Calculated properties

K<sub>3</sub>AuSeS [No. 161] by WC (remark: doubtful: it includes the strain energy of another functional's geometry) => energy of mixing ΔE<sub>mix</sub> (reference states: K<sub>3</sub>AuSe<sub>2</sub> and K<sub>3</sub>AuS<sub>2</sub>, both in space group R-3c) 1.875 meV per atom